Crystal, Space group, Case, Method, Remark, Density of states within about 0.2 eV of the Fermi energy [states/eV per atom]
Sn3Te, P4/mmm, "(110) surface, 9.2 Å film", DFT-r2SCAN, doubtful, 0.488